Task: estimate the PBEsol result for a neutral Ti vacancy (next to 4 Cu and 8 Ti) in tetragonal CuTi₃ (space group P4/mmm, No. 123) (32-atom cell, Cu-rich).
Answer: E_form 2.31 eV

Q: What does TPSS give for ZrTa2WC4 (space group C2/m)?
A: The electronic density of states near the Fermi level (within about 0.4 eV) is 0.356 states/eV per atom.